First-principles data

Formula & Symmetry & System & Method & Remark & Result \\
\hline
aqueous cleavage of the Si-O bond of Si(OH)-O at a bridgehead of the cage Si(OSiH2O)3SiH (a cluster model of SiO2) by water (helped by H3PO4) & - & plus 3 explicit H2O, etchant conc. 1 M, proceeding associatively on a path other than the lowest found & ωB97M-V/C-PCM//B3LYP-D4 & this method missed its lab check & Gibbs free energy of activation ΔG‡ at 25 °C for the greatest climb from the reactants or any previously reached minimum 99.1 kJ/mol \\
Y_i in amorphous Zr$_{2}$Al$_{2}$O$_{7}$ & - & q = +3, E$_{F}$ = E$_{g}$/2 above the VBM, average of the lowest-energy sites of all cells & HSE06 on r²SCAN geometries & not checked against measurements; a learned potential made the glass & dissolution energy with respect to a free Y atom -9.16 eV \\
amorphous In-Ga oxide (In:Ga = 1:5) & - & O atom (of a hydroxyl; neighbours Ga at 1.89 Å (which has 4 O), Ga at 2.03 Å (6 O); H at 0.974 Å; 0.97 Å from the defect) at interstitial H (charge +1; as a hydroxyl; nearest metals Ga at 2.3 Å, Ga at 2.5 Å, Ga at 2.5 Å, Ga at 2.7 Å and Ga at 3.2 Å), 1 eV broadening, energy scale calibrated to ZnO's measured peak & LAK with a full core hole on r²SCAN geometries & not checked against measurements; a learned potential made the glass & cross section at the 1st of 3 maxima in the O K-edge NEXAFS spectrum 1.51 Mb; O K-edge XANES peak height (absolute cross section, 2nd of 3 peaks) 1.00 Mb; oxygen K-edge X-ray absorption cross section at peak 3 of 3 0.57 Mb \\
MnCl$_{2}$(10$\bar{1}$4) & - & reaction Mn(NMe3)2* + 2 Cl* → Mn vacancy + MnCl2(NMe3)2(g) at a top Mn atom (originally bonded to 5 Cl), surface unit cell of 1.58 nm² & r²SCAN+rVV10 & not checked against measurements; a state may be metastable & E$_{des}$(etch product) 2.01 eV \\
α-cristobalite SiO$_{2}$(101) surface with 4.9 single silanol groups/nm² & - & reaction OH* + NH3 → NH2* + H2O (surface group's replacement), 1.63 nm² surface cell & r²SCAN+rVV10 & - & E$_{HOMO}$ − E$_{vac}$ of the slab after the reaction step with any gaseous product removed -7.40 eV; lowest unoccupied eigenvalue of the final-state slab (E$_{vac}$ = 0, any gas-phase product removed) -1.38 eV; shift in the cell's dipole toward the vacuum after the step and purge of any gaseous product, referenced to the pre-step surface 0.23 e Å \\
additional Rh atom in organosilicate glass (SiCOH) with a 25% fraction of CH$_{2}$ bridging groups & - & q = +1, E$_{F}$ = E$_{g}$/2 above the VBM, average of the lowest-energy sites of all cells & DD-PBE0 on r²SCAN geometries & not checked against measurements; the glass is a bond-switching model; this method may prefer other sites & dissolution energy with respect to a free Rh atom -0.96 eV \\
MgZnSe2 & P-4m2 & interstitial Li, an ordered alloy, with the pure elements as reservoirs & r²SCAN+rVV10 with HSE06 band edges & a lower state may be missing; not checked against measurements & energy of defect formation with the Fermi level at the gap centre -1.25 eV; most stable charge state with the Fermi level at midgap 1 e \\
the transition state of the gas-phase protolysis Pt(MeCp)(CH3)I2 + HI → Pt(MeCp)I3 + CH4 & - & singlet path & ωB97X-D3(BJ) & - & breaking Pt–C bond length 2.24 Å; Mayer bond order (MBO) of the Pt–C bond being broken 0.61; breaking H–I bond length 2.20 Å; Mayer bond order (MBO) of the H–I bond being broken 0.45; forming Pt–I bond length 3.80 Å; Mayer bond order of the forming Pt-I bond 0.08 \\
amorphous In-Ga oxide (In:Ga = 3:1) & - & O atom (neighbours Ga at 1.85 Å (which has 5 O), In at 2.11 Å (6 O), In at 2.21 Å (7 O), In at 2.26 Å (5 O)), defect-free, quenched sample 8, 1 eV broadening, energy scale calibrated to ZnO's measured peak & r²SCAN with a full core hole & such values missed their lab check; a learned potential made the glass & O K-edge XANES onset energy at σ = 0.25 Mb 532.42 eV; O K-edge XAS intensity-weighted average energy (IWAE, 528–548 eV) 538.48 eV; O K-edge NEXAFS peak position (1st of 3) 534.2 eV; O K-edge NEXAFS peak energy (2nd peak out of 3) 537.7 eV; photon energy at the 3rd of 3 O K-edge absorption maxima 540.9 eV \\
the gas-phase oxidative addition Ni(CO)3 + H2S → NiH(SH)(CO)3 & - & - & r²SCAN-D4//ωB97X-D3(BJ) & the same calculation in ωB97M-V missed its lab check on activation energies & singlet TS enthalpy relative to isolated reactants (T = 298 K) 83.3 kJ/mol \\
[Ce(C$_{2}$H$_{3}$O$_{2}$)$_{3}$(H$_{2}$O)$_{4}$]⁰(aq) & - & tricapped trigonal prismatic, doublet, ligand bound by 5 carboxyl O; ligand, in any protonation state: acetate & ωB97M-V/SMD//B3LYP-D4 with 12 explicit outer waters & - & total IAO charge on the outer water molecules -0.08 e \\
all-amorphous HfO$_{2}$-on-Al$_{2}$O$_{3}$ stack & - & O atom (bonded to 3 Al at 1.76 to 1.95 Å; 3.8 Å from the defect's centre; 5.6 Å into the amorphous Al2O3 from the interface) at interstitial H (charge +1; 4.9 Å into the amorphous Al2O3 from the interface) in a stack & r²SCAN ΔSCF on HSE06 geometries & atoms' shifts narrowly missed their lab check; one small model of the interface & ΔE$_{B}$(O 1s) referenced to the average line position inside the a-Al$_{2}$O$_{3}$ layer without the defect 0.60 eV \\
interstitial H near the Al$_{2}$O$_{3}$–InAs(001) interface (In-terminated InAs) & - & 2.1 Å into the InAs from interface 2, the lower cation-terminated (001) face of InAs against Al2O3, bonded to 1 As at charge +1, bonded to 1 In at charge -1 & TASK & one site in one model; includes a wider rearrangement of the stack; not converged with the cell's size; a charge may be bound only by the small cell; the same calculation in HSE06 missed its lab check & effective correlation energy U (negative for negative-U behavior), charge state 0 -0.75 eV \\
N2 adsorbed on Ru(0001) precovered with 1.9 chd per nm² & - & 1.59 nm² cell, chd: 1,3-cyclohexadiene & optB88-vdW//rev-vdW-DF2 & the same calculation in rev-vdW-DF2 missed its lab check on clean surfaces & ΔE$_{ads}$ (negative for stable adsorption) -0.86 eV \\
monoclinic HfO2 & P21/c & Sr on Hf's site next to a vacancy of O, charge -1, spin 1/2, on the O site with 3 Hf at a mean 2.08 Å, about C1 symmetry, nucleus: O with 4 Hf at 2.15 to 2.29 Å, 2.15 Å from the atom with the most spin & HSE & - & ¹⁷O A-tensor eigenvalue of smallest magnitude -21.6 MHz; oxygen-17 hyperfine interaction tensor eigenvalue with the middle absolute value -21.7 MHz; ¹⁷O principal hyperfine coupling constant (largest in magnitude) -28.4 MHz; core-polarisation term of the isotropic ¹⁷O HFCC 1.40 MHz \\
aqueous cleavage of the Si-O bond of Si(C(CH3)3)(CH3)2-OSiH3 (a cluster model of a silylated oxide or low-k film) by water (helped by H3PO4) & - & 1 M etchant, +3 explicit H2O, direct reaction, no adduct formed & B3LYP-D4/C-PCM & this method missed its lab check & ΔG at 25 °C from the lower to the upper of the two points defining the ωB97M-V barrier 130.4 kJ/mol \\
4H-SiC(0001) with one hydrogen atom on every top Si atom & - & reaction Si-H* + SiH3(NiPr2) → Si-SiH3* + HNiPr2 (ligand exchange on a hydrogen-ended surface), 0.98 nm² surface cell & transition-state theory on HSE06-D3(BJ)//r²SCAN+rVV10 with a ωB97M-V cluster correction & not checked against measurements; a lower path may exist; on the hexagonally stacked one of this polytype's two terraces; this method's largest rise lies between other states & log10 of the rate constant (s⁻¹) for reaction from the adsorbed state at 100 °C -17.1; log10 of the rate constant (s⁻¹) for reaction from the adsorbed state at 200 °C -11.0; log10 of the rate constant (s⁻¹) for reaction from the adsorbed state at 300 °C -6.9; log10 of the rate constant (s⁻¹) for reaction from the adsorbed state at 400 °C -4.1 \\
amorphous In-Zn-O with In:Zn = 1:5 & - & O atom (bonded to 4 Zn at 1.94 to 2.02 Å) (the lower in coupling of 2 such), quenched, defect-free, sample ID 4 & r²SCAN & such values missed their lab check; a learned potential made the glass & ¹⁷O quadrupole coupling constant (C_Q) -1.52 MHz; EFG asymmetry parameter η 0.52 \\
rutile (TiO$_{2}$) & - & substitutional aluminum on the titanium site complexed with substitutional fluorine on the oxygen site, charge -1, spin 1/2, about C1 symmetry, nucleus: Ti with 6 O at 1.92 to 2.00 Å, 3.57 Å from the atom with the most spin, mean of 2 alike & r²SCAN on HSE06 geometries & hardly checked against measurements for such a metal; the orbital term is left out, and may be large; in a test radical the isotropic part was over 25% off the all-electron value & dipolar hyperfine constant T for ⁴⁷Ti (A∥ = a$_{iso}$ + 2T) -0.41 MHz \\
monolayer GaS on a polar monolayer of CuBiP2S6 & - & √3×√3 on 1×1 cells, rotated by 30°, the polar layer strained to fit, as the polar layer's dipole switches from away from GaS to toward it & HSE06 on r²SCAN+rVV10 geometries & not checked against measurements & ΔCBO (GaS CBM − polar-layer CBM) -0.299 eV; change in the mean on-site electrostatic potential of GaS referenced to that of the polar layer 0.335 V \\
Si (001) (2×1 phase, H-capped elsewhere) & - & band of the bend of GeH bonded to two Si (mixed with the bend of H bonded to Ge and Si; the higher in wavenumber of 2 such; one mode per cell) at the reacting site after the step Cl* + H* → HCl(g) (with both atoms from the first of two neighbouring top atoms that aren't dimerised (SiH-Cl and GeH-H); each site atom also has an outer H), 2.4 nm² supercell & r²SCAN+rVV10 & not checked against measurements; the product may have lower forms & I$_{IR}$ per cell (E ⊥ surface) 0.0 km/mol \\
amorphous 1:3:6 indium-gallium-zinc oxide & - & O atom (neighbours Ga at 1.81 Å (which has 4 O), Zn at 1.90 Å (4 O), Zn at 1.97 Å (4 O); 2.46 Å from the defect) at an O vacancy (charge 0; the missing O was bonded to 2 Ga and 2 Zn; nearest metals Ga at 1.5 Å, Zn at 1.6 Å, Zn at 2.3 Å, Ga at 2.7 Å and Ga at 3.5 Å), spectral broadening 1 eV, measured ZnO peak used as the energy calibration standard & r²SCAN with a full core hole & not checked against measurements; a learned potential made the glass & cross section at the 1st of 4 maxima in the O K-edge NEXAFS spectrum 0.57 Mb; O K-edge XANES peak height (absolute cross section, 2nd of 4 peaks) 1.22 Mb; oxygen K-edge X-ray absorption cross section at peak 3 of 4 1.07 Mb; O K-edge absorption cross section at the 4th of 4 peaks 0.52 Mb \\
a single S adatom on monolayer 1T-PtSe2 & - & - & HSE06+D3(BJ)//r²SCAN+rVV10 & not checked against measurements & adsorption energy referenced to the isolated gas-phase atom (negative if bound) -2.102 eV \\
Zr substituting for one N atom in the outermost layer of the TiN(100) surface & - & zirconium relaxes away from the ideal site & rev-vdW-DF2 & this method missed its lab check on pure metals; metastable, as the impurity lies lower away from the site & substitution energy of Zr for N, Zr from solid Zr, N returned to gaseous NH$_{3}$ minus 3/2 H$_{2}$ 4.93 eV; seg. energy (ref. like site at depth 4.3 Å, negative favors this site) -6.17 eV \\
MgZnO$_{2}$ (Pmc21) with H replacing 3.12% of the O atoms, i.e. 1.3×10²¹ H atoms per cm³ & - & ordered alloy, periodic array of neutral dopants, site beside 2 Mg and 2 Zn, at the undoped r2SCAN lattice, site symmetry m, no spin-orbit coupling & LAK on r²SCAN geometries & the same calculation in HSE06 missed its lab check; another form is close in energy, and other methods may prefer it & BM shift (undoped host, RBA, same electron density n) 1.094 eV; rigid-band conductivity effective mass of the pure host at the same free-electron density 0.505 mₑ; unscreened plasma frequency ħω_p (rigid-band model of the undoped host, same electron density) 1.90 eV \\
amorphous In-Ga-Zn oxide (In:Ga:Zn = 2:1:3) & - & In atom (bonded to 5 O and 1 H; to 6 O without the defect; 1.96 Å from the defect) at an O vacancy holding one H (charge +1; as H on metal; the missing O was bonded to 1 In, 1 Ga and 1 Zn; nearest metals Zn at 1.9 Å, In at 2.2 Å, In at 3.0 Å, Zn at 3.1 Å and Zn at 3.1 Å) & LAK on r²SCAN geometries & such values missed their lab check, which had only other elements; a learned potential made the glass; includes a lasting rearrangement of the glass & ¹¹⁵In nuclear quadrupole coupling constant (C_Q) -260 MHz \\
conversion of adsorbed Al(CH$_{3}$)$_{2}$ and adsorbed Ti(CH$_{3}$)Cl$_{3}$ into adsorbed Al(CH$_{3}$)$_{2}$Cl and adsorbed Ti(CH$_{3}$)Cl$_{2}$ on Al-terminated Al$_{3}$Ti(110) & - & - & rev-vdW-DF2 & this method missed its lab check; further bonds break past the saddle; the top lies below the separated reactants or products & activation barrier from reactants adsorbed at infinite separation 0.43 eV \\
a-LaAlO$_{3}$ & - & reaction Al-O + CH3OH → Al-OCH3 + H-O of one molecule with one Al-O bond, at one 1.75 Å bond picked as typical, with the attacked Al bonded to 4 O, and the leaving O to 2 Al and 2 La at angles of 85°, 121° and 126° to the bond, at the transition state & r²SCAN+rVV10 & a learned potential made the glass; other bonds change too; the attacked bond doesn't fully break; a higher saddle may lie on the way & QTAIM charge of the attacked Al center 2.49 e; Bader charge of the leaving oxygen -1.49 e; Bader charge of the molecule-derived O -1.30 e; Bader charge on the transferred H atom 0.62 e \\
amorphous In-Ga-Zn oxide (In:Ga:Zn = 1:1:2) & - & Ga atom (with a share of the trapped electrons; neighbours O at 1.87, 1.90 and 1.90 Å; nearest metal Zn at 2.42 Å; 1.63 Å from the defect) at an O vacancy with one H 3.4 Å away (charge -1; as H on metal; the missing O was bonded to 1 Ga and 3 Zn; the metals nearest to the vacant site are Zn at 1.5 Å, Ga at 1.6 Å, Zn at 2.8 Å, Zn at 3.3 Å and Zn at 3.4 Å) & HSE06 on r²SCAN geometries & such values missed their lab check; a learned potential made the glass; metals trap two of the electrons, and in HSE06 such forms are almost never as stable as charge +1 & ⁷¹Ga C_Q -20.8 MHz; EFG asymmetry parameter η 0.64 \\
initially bare Ag(111), after adsorbing 1.2 H per nm² & - & 0.86 nm² cell & r²SCAN+rVV10 & - & avg. Bader charge of H(ads) (fcc hollow, bound to 3 Ag) -0.24 e; average H-Ag bond length for added H at an fcc hollow site bonded to 3 Ag 1.919 Å \\
third transition state in the aqueous cleavage of the Si-Si bond of SiH(OSiH3)2-SiH3 (a cluster model of silicon's native oxide) by OH⁻ with N(CH3)4⁺ & - & 3 further explicit waters, etchant at 1 mol/L, its parts already together, associative path; at this point: H transfer & ωB97M-V/SMD//B3LYP-D4 & - & IAO charge on the central Si atom 1.66 e; net atomic charge of the leaving Si from IAO population analysis -0.09 e \\
atomic N adsorbed on GaN(0001), with H on three in four of the top Ga atoms & - & surface coverage 0.95 /nm² & ωB97M-V//r²SCAN+rVV10 & not checked against measurements; the slab has an unscreened polarization field; at best metastable, as a reacted form is lower in r2SCAN+rVV10; a bond of the surface opens & binding energy to the surface (negative if bound) -1.23 eV; adsorption energy per half N$_{2}$ molecule consumed, free N$_{2}$ as reference 3.78 eV \\